| Crystal | Symmetry | Case | Method | Lowest optical phonon frequency at Γ (imaginary shown as negative) [cm^-1] |
|---|---|---|---|---|
| Mo<sub>2</sub>GeSi | Fm-3m, No. 225 | - | SevenNet-0 (machine-learned potential) | -68.09 |
| fluorite-type CoSi<sub>2</sub> | - | uniaxial ε_[110] = +2%, ε<sub>⊥</sub> = 0 | GFN1-xTB (tight binding) | 278.2 |
| Mo<sub>3</sub>Ru<sub>2</sub>Al intermetallic | P4/mmm, No. 123 | - | PET-OMat-S (machine-learned potential) | 85.14 |
| zinc selenide (ZnSe) | - | biaxially strained by -1% in the (111) plane | PBEsol | 213.7 |